- clean Cu(111) surface, Br atom (bonded to 3 Cu of the surface) of reacted SiBr4 (split into Br3Si (on Cu) and Br (on Cu)), adsorbate coverage of 1.14 per nm²: r²SCAN ΔSCF on r²SCAN+rVV10 geometries (remark: not checked against measurements; other products may be lower) BE(Br 3d5/2) + Φ(adsorbate-free surface) − BE(Br 3d5/2, Br bonded to Si in SiBr<sub>4</sub> gas) -2.97 eV, initial-state Br 3d5/2 chemical shift referenced to Si-bonded Br in the free SiBr<sub>4</sub> molecule, after adding the surface's pre-adsorption work function -0.10 eV, Br 3d5/2 BE shift due to final-state effects, referenced to Br bound to Si in SiBr<sub>4</sub> vapor (WF of the adsorbate-free surface added to the BE) -2.87 eV
- bare Ru(0001), Br atom (in BrSi; bonded to Si) of reacted SiBr4 (split into BrSi (on Ru) and 3 × Br (on Ru)), coverage 0.99 per nm²: PBEsol ΔSCF on r²SCAN+rVV10 geometries (remark: not checked against measurements; other products may be lower) BE(Br 3d5/2) + Φ(adsorbate-free surface) − BE(Br 3d5/2, Br bonded to Si in SiBr<sub>4</sub> gas) -2.21 eV